Simulation summary

Task: estimate the TASK on r2SCAN+rVV10 geometries result for 2H-stacked WSe2 (P63/mmc) in which fluorine substitutes for 2.08% of the selenium atoms (impurity density 6.7×10²⁰ cm⁻³) (bulk layered material, dopants in the neutral charge state, periodically repeated, pristine-host r2SCAN+rVV10 cell, Cs (m) point symmetry at the dopant site, without SOC) (remark: not checked against measurements; another form is close in energy, and other methods may prefer it; one dopant per cell can't show mixed charge states).
Answer: no. of free carriers per dopant (host conduction or valence band) 0.00

Task: estimate the LAK on r2SCAN geometries result for anatase TiO2 (I41/amd) doped with Sn on 1.56% of the Ti sites (4.6×10²⁰ cm⁻³) (periodic dopants in the neutral charge state, lattice vectors of the r2SCAN-relaxed undoped host, spin-orbit effects omitted) (remark: not checked against measurements).
Answer: no. of free carriers per dopant (host conduction or valence band) 0.00

Q: What does r2SCAN meta-GGA give for Ti-substituted Si (Fd-3m, dopant site fraction 3.12%, dopant density 1.5×10²¹ cm⁻³) (periodic dopants in the neutral charge state, lattice vectors of the r2SCAN-relaxed undoped host, spin-orbit effects omitted) (remark: not checked against measurements)?
A: The no. of free carriers per dopant (host conduction or valence band) is 0.00.

Task: estimate the LAK on r2SCAN geometries result for F-43m InAs containing 5.6×10²⁰ cm⁻³ of Ti_In defects (3.12% of In sites) (periodic neutral dopants, r2SCAN+rVV10 lattice of the undoped material, dopant site symmetry -42m, SOC not included) (remark: not checked against measurements; another form is close in energy, and other methods may prefer it; one dopant per cell can't show mixed charge states).
Answer: no. of free carriers per dopant (host conduction or valence band) 0.00

Q: What does r2SCAN meta-GGA give for N-doped Si3Ge (P-4m2, 0.694% of Si sites substituted, 2.5×10²⁰ cm⁻³) (ordered alloy, periodic neutral doping, site next to 4 Si atoms, host r2SCAN lattice, single mirror plane at the site, without spin-orbit coupling) (remark: not checked against measurements; one dopant per cell can't show mixed charge states)?
A: The no. of free carriers per dopant (host conduction or valence band) is 0.00.

Task: estimate the HSE06 on r2SCAN+rVV10 geometries result for HfS2 (P-3m1) with 2.08% of the S sites occupied by As (6.2×10²⁰ cm⁻³) (bulk layered material, ordered neutral dopants, lattice constants fixed at pristine r2SCAN+rVV10 values, SOC neglected) (remark: not checked against measurements; one dopant per cell can't show mixed charge states).
Answer: no. of free carriers per dopant (host conduction or valence band) 0.00

Task: estimate the HSE06 on r2SCAN geometries result for vanadium-doped SnO2 (space group P42/mnm) with 4.17% of the tin substituted (1.1×10²¹ dopant atoms/cm³) (periodic dopants in the neutral charge state, lattice vectors of the r2SCAN-relaxed undoped host, spin-orbit effects omitted) (remark: not checked against measurements; one dopant per cell can't show mixed charge states).
Answer: no. of free carriers per dopant (host conduction or valence band) 0.00

Q: What does HSE06 on r2SCAN+rVV10 geometries give for 2H-stacked MoSe2 (P63/mmc) in which ruthenium substitutes for 4.17% of the molybdenum atoms (impurity density 6.7×10²⁰ cm⁻³) (bulk, neutral dopants in a periodic supercell, pristine r2SCAN+rVV10 lattice constants, C2v site symmetry, SOC neglected) (remark: not checked against measurements; another form is close in energy, and other methods may prefer it; one dopant per cell can't show mixed charge states)?
A: The no. of free carriers per dopant (host conduction or valence band) is 0.00.